{"compound": "Nb5V3C3N5", "space_group": "P3m1", "method": "PET-OMAD-S (machine-learned potential)", "formation energy [eV per atom]": -0.94}
{"compound": "IrRhAl2", "space_group": "Fm-3m", "method": "MACE-MPA-0 (machine-learned potential)", "formation energy [eV per atom]": -1.03}